Compound & Symmetry & Method & Result \\
\hline
CoNbTe$_2$ & Cmce & r2SCAN+rVV10 & Drude plasma frequency 1.65 eV; √⟨v_F²⟩ 2.04 ×10⁵ m/s; ρλ 41.8 ×10⁻¹⁶ Ω m²; lowest plasma frequency ω$_p$ 0.72 eV; max. plasma freq. 2.12 eV; ρ × λ (best axis) 28.7 ×10⁻¹⁶ Ω m² \\
MnCo$_5$ & Cmmm & r2SCAN & Drude plasma frequency 6.21 eV; √⟨v_F²⟩ 4.66 ×10⁵ m/s; ρλ 7.77 ×10⁻¹⁶ Ω m²; lowest plasma frequency ω$_p$ 5.86 eV; max. plasma freq. 6.52 eV; ρ × λ (best axis) 6.74 ×10⁻¹⁶ Ω m² \\
Zr$_2$Pt$_9$Ag & P4/mmm & r2SCAN & Drude plasma frequency 4.31 eV; √⟨v_F²⟩ 4.06 ×10⁵ m/s; ρλ 11.9 ×10⁻¹⁶ Ω m²; lowest plasma frequency ω$_p$ 3.69 eV; max. plasma freq. 4.58 eV; ρ × λ (best axis) 10.6 ×10⁻¹⁶ Ω m² \\
Co$_3$Pt & C2/m & r2SCAN & Drude plasma frequency 6.38 eV; √⟨v_F²⟩ 5.10 ×10⁵ m/s; ρλ 7.57 ×10⁻¹⁶ Ω m²; lowest plasma frequency ω$_p$ 6.00 eV; max. plasma freq. 6.88 eV; ρ × λ (best axis) 5.74 ×10⁻¹⁶ Ω m² \\
ScAu$_3$ & Pmmn & r2SCAN & Drude plasma frequency 4.74 eV; √⟨v_F²⟩ 6.46 ×10⁵ m/s; ρλ 15.2 ×10⁻¹⁶ Ω m²; lowest plasma frequency ω$_p$ 3.94 eV; max. plasma freq. 5.24 eV; ρ × λ (best axis) 12.7 ×10⁻¹⁶ Ω m² \\
La$_2$Au$_3$Sn & Pmm2 & r2SCAN & Drude plasma frequency 3.38 eV; √⟨v_F²⟩ 4.40 ×10⁵ m/s; ρλ 21.2 ×10⁻¹⁶ Ω m²; lowest plasma frequency ω$_p$ 2.54 eV; max. plasma freq. 4.16 eV; ρ × λ (best axis) 14.8 ×10⁻¹⁶ Ω m² \\
Ni$_4$PdAu & F$\bar{4}$3m & r2SCAN & Drude plasma frequency 4.86 eV; √⟨v_F²⟩ 3.55 ×10⁵ m/s; ρλ 9.90 ×10⁻¹⁶ Ω m²; transport spin polarisation 38 % \\
ScCu$_2$Zn$_5$ & Immm & r2SCAN & Drude plasma frequency 5.94 eV; √⟨v_F²⟩ 7.43 ×10⁵ m/s; ρλ 11.2 ×10⁻¹⁶ Ω m²; lowest plasma frequency ω$_p$ 5.42 eV; max. plasma freq. 6.44 eV; ρ × λ (best axis) 10.2 ×10⁻¹⁶ Ω m² \\
Ca2Ga6Al & P-3m1 & r2SCAN & Drude plasma frequency 5.20 eV; √⟨v_F²⟩ 8.02 ×10⁵ m/s; ρλ 15.5 ×10⁻¹⁶ Ω m²; lowest plasma frequency ω$_p$ 3.32 eV; max. plasma freq. 5.92 eV; ρ × λ (best axis) 12.5 ×10⁻¹⁶ Ω m² \\
MnInCr$_4$Se$_8$ & F$\bar{4}$3m & r2SCAN & Drude plasma frequency 1.61 eV; √⟨v_F²⟩ 2.28 ×10⁵ m/s; ρλ 50.0 ×10⁻¹⁶ Ω m²; transport spin polarisation 41 % \\
CsCeFeSe$_3$ & Cmcm & r2SCAN+rVV10 & Drude plasma frequency 0.37 eV; √⟨v_F²⟩ 1.09 ×10⁵ m/s; ρλ 499 ×10⁻¹⁶ Ω m²; lowest plasma frequency ω$_p$ 0.02 eV; max. plasma freq. 0.54 eV; ρ × λ (best axis) 302 ×10⁻¹⁶ Ω m² \\
La2CuAu4Al3 & P-4m2 & r2SCAN & Drude plasma frequency 4.19 eV; √⟨v_F²⟩ 5.63 ×10⁵ m/s; ρλ 16.7 ×10⁻¹⁶ Ω m²; lowest plasma frequency ω$_p$ 2.92 eV; max. plasma freq. 4.70 eV; ρ × λ (best axis) 13.4 ×10⁻¹⁶ Ω m² \\
AgTe2S4 & C2/m & r2SCAN+rVV10 & Drude plasma frequency 0.46 eV; √⟨v_F²⟩ 2.67 ×10⁵ m/s; ρλ 781 ×10⁻¹⁶ Ω m²; lowest plasma frequency ω$_p$ 0.35 eV; max. plasma freq. 0.59 eV; ρ × λ (best axis) 472 ×10⁻¹⁶ Ω m² \\
YSc$_3$As$_4$ & Cmmm & r2SCAN & Drude plasma frequency 2.20 eV; √⟨v_F²⟩ 6.32 ×10⁵ m/s; ρλ 66.8 ×10⁻¹⁶ Ω m²; lowest plasma frequency ω$_p$ 2.11 eV; max. plasma freq. 2.36 eV; ρ × λ (best axis) 58.7 ×10⁻¹⁶ Ω m² \\
Sr$_2$PdPt$_3$Sn$_4$ & P$\bar{4}$m2 & r2SCAN & Drude plasma frequency 4.54 eV; √⟨v_F²⟩ 6.53 ×10⁵ m/s; ρλ 16.0 ×10⁻¹⁶ Ω m²; lowest plasma frequency ω$_p$ 3.08 eV; max. plasma freq. 5.12 eV; ρ × λ (best axis) 12.1 ×10⁻¹⁶ Ω m² \\
La$_2$SnSe & I4$_1$/amd & r2SCAN+rVV10 & Drude plasma frequency 1.55 eV; √⟨v_F²⟩ 3.67 ×10⁵ m/s; ρλ 79.1 ×10⁻¹⁶ Ω m²; lowest plasma frequency ω$_p$ 1.54 eV; max. plasma freq. 1.57 eV; ρ × λ (best axis) 73.3 ×10⁻¹⁶ Ω m² \\
TaRh$_6$Zn$_5$ & Cmmm & r2SCAN & Drude plasma frequency 4.12 eV; √⟨v_F²⟩ 4.98 ×10⁵ m/s; ρλ 15.7 ×10⁻¹⁶ Ω m²; lowest plasma frequency ω$_p$ 3.69 eV; max. plasma freq. 4.87 eV; ρ × λ (best axis) 12.1 ×10⁻¹⁶ Ω m² \\
Sc6Ni7Al16 & Fm-3m & r2SCAN & Drude plasma frequency 2.04 eV; √⟨v_F²⟩ 2.14 ×10⁵ m/s; ρλ 28.9 ×10⁻¹⁶ Ω m²; transport spin polarisation 5 % \\
Ba2CuAu6Sn & C2/m & r2SCAN & Drude plasma frequency 3.56 eV; √⟨v_F²⟩ 6.02 ×10⁵ m/s; ρλ 25.0 ×10⁻¹⁶ Ω m²; lowest plasma frequency ω$_p$ 2.61 eV; max. plasma freq. 4.25 eV; ρ × λ (best axis) 18.3 ×10⁻¹⁶ Ω m² \\
TiTaFe2 & P4/mmm & r2SCAN & Drude plasma frequency 4.74 eV; √⟨v_F²⟩ 4.76 ×10⁵ m/s; ρλ 10.8 ×10⁻¹⁶ Ω m²; lowest plasma frequency ω$_p$ 4.73 eV; max. plasma freq. 4.76 eV; ρ × λ (best axis) 10.6 ×10⁻¹⁶ Ω m² \\
NaPd$_6$Si$_4$ & P$\bar{6}$m2 & r2SCAN & Drude plasma frequency 3.47 eV; √⟨v_F²⟩ 5.01 ×10⁵ m/s; ρλ 22.5 ×10⁻¹⁶ Ω m²; lowest plasma frequency ω$_p$ 3.09 eV; max. plasma freq. 4.14 eV; ρ × λ (best axis) 16.1 ×10⁻¹⁶ Ω m² \\
Nb3Bi & Pm-3n & r2SCAN & Drude plasma frequency 2.01 eV; √⟨v_F²⟩ 2.99 ×10⁵ m/s; ρλ 39.0 ×10⁻¹⁶ Ω m² \\
KScCu$_2$P$_2$ & P$\bar{3}$m1 & r2SCAN & Drude plasma frequency 2.11 eV; √⟨v_F²⟩ 3.90 ×10⁵ m/s; ρλ 54.4 ×10⁻¹⁶ Ω m²; lowest plasma frequency ω$_p$ 0.21 eV; max. plasma freq. 2.58 eV; ρ × λ (best axis) 36.6 ×10⁻¹⁶ Ω m² \\
BaCa$_2$Ga$_2$Al$_3$ & P6$_3$/mmc & r2SCAN & Drude plasma frequency 2.78 eV; √⟨v_F²⟩ 4.78 ×10⁵ m/s; ρλ 32.3 ×10⁻¹⁶ Ω m²; lowest plasma frequency ω$_p$ 2.14 eV; max. plasma freq. 3.06 eV; ρ × λ (best axis) 29.1 ×10⁻¹⁶ Ω m² \\